Simulation summary

aluminum nitride (AlN) [P6$_{3}$mc], ordered substitutional alloy with Sn occupying 1/8 of the Al sites, wz-Al$_{7}$SnN$_{8}$, charge-neutral, SG Cm, stretched along [0001] under uniaxial stress conditions / r2SCAN (remark: the cell distorts with no load, and only one orientation of that was followed) / true tensile stress (at 11.9% tensile strain) 29.5 GPa / true tensile stress (at 12.5% tensile strain) 29.2 GPa